SiZr [Cmmm, no. 65]
functional: r²SCAN
electronic density of states near the Fermi level (within about 0.2 eV): 0.419 states/eV per atom